| formula | symmetry | theory | remark | result | measured |
|---|---|---|---|---|---|
| MnGa2N3 | Imm2 | DFT-r2SCAN | - | density 5.66 g/cm³; energy above competing phases 161 meV/atom; cohesive energy 4.35 eV/atom; states at Fermi level 0.25 per eV per atom | - |
| Rb3TmF6 | Fm-3m | DFT-r2SCAN | 4f moments left out | magnetic moment 0.0 μB/atom | - |
| Heusler Cu2ZrAl | - | DFT-r2SCAN | - | formation energy -0.4 eV/atom | - |
| monoclinic Br1 I2 O1 P1 | C2/m | rev-vdW-DF2 | - | magnetic moment 0.0 μB/atom | - |
| tetragonal Cr1 F6 Fe1 Li1 | P4_2nm | r2SCAN+U | the magnetic order is undecided | magnetic moment 0.1 μB/atom | - |
| hexagonal As2 B1 Cu3 Mn3 | P-62m | DFT-r2SCAN | - | density 7.15 g/cm³; cohesive energy 3.82 eV/atom; states at Fermi level 0.281 per eV per atom | - |
| monoclinic H3 Lu1 O3 | Cc | r2SCAN+D4 | - | formation energy -2.1 eV/atom | - |
| orthorhombic Se1 Sn1 | Cmcm | HSEsol | - | calculated least direct gap 0.61 eV; density 6.40 g/cm³; energy above competing phases 18 meV/atom | Se1 Sn1 (orthorhombic, Pnma): smallest direct gap = 1.2 eV (300 K), density = 6.179 g/cm³ (300 K) |
| monoclinic Cu3 Na1 S2 | C2/m | DD-r2SCANH with spin-orbit coupling | - | excess of the least direct gap over the band gap by DD-r2SCANH 0.13 eV | - |
| cubic Ag1 Sc1 Sn1 | F-43m | DFT-r2SCAN | - | shear modulus 25 GPa; Young's modulus 67 GPa | - |
| LiBeF3 | P21/c | r2SCAN0 | - | calculated least direct gap 12.20 eV; density 2.68 g/cm³; energy above competing phases -1 meV/atom | - |
| monoclinic I4 Na2 Pb1 | C2/m | r2SCAN+rVV10 | - | magnetic moment 0.0 μB/atom | - |